r2SCAN on HSE06 geometries run on InGaZnO4 [P2/m], Rh on Ga's site, Ga and Zn ordered in rows, charge -1, spin 1/2, about Cs symmetry, nucleus: Zn with 4 O at 1.95 to 1.99 Å, 3.14 Å from the atom with the most spin, mean of 2 alike (remark: the sign means little, as η is near 1) finished: zinc-67 nuclear quadrupole coupling constant (NQCC) = 7.53 MHz
DD-PBE0 on HSE06 geometries run on AlN (aluminium nitride), complex of a Ti-on-Al substitution and a Zn-on-Al substitution, charge -1, spin 1/2, about Cs symmetry, nucleus: Zn with 4 N at 2.00 to 2.05 Å, part of the defect, 2.95 Å from the atom with the most spin finished: zinc-67 nuclear quadrupole coupling constant (NQCC) = 9.34 MHz, spin-up minus spin-down electron count in the atom's Voronoi cell = 0.003 electrons
r2SCAN on HSE06 geometries run on ZnO (zinc monoxide), Mo-on-Zn substitution, charge +2, spin 1, about C3v symmetry, nucleus: Zn with 4 O at 1.92 to 2.13 Å, 3.05 Å from the atom with the most spin, mean of 3 alike finished: zinc-67 nuclear quadrupole coupling constant (NQCC) = 32.8 MHz, spin-up minus spin-down electron count in the atom's Voronoi cell = 0.009 electrons